Calculated properties

crystal & symmetry & functional & remark & highest-frequency Γ mode without LO–TO splitting [cm-1] \\
\hline
SrHfPdAs₂ & I4̄m2 & HSE06 & without LO-TO splitting & 214 \\